Formula & Symmetry & Case & Functional & Remark & Result \\
\hline
sodium lithium sulfide (NaLi5S6) & Amm2 & - & PBE+D3(BJ) & doubtful: it includes the strain energy of another functional's geometry & E_form -1.02 eV/atom \\
Nb2Cr2CN & P4mm & (110) surface, 6.4 Å film & DFT-r2SCAN & - & specific surface energy 2.04 J m⁻² \\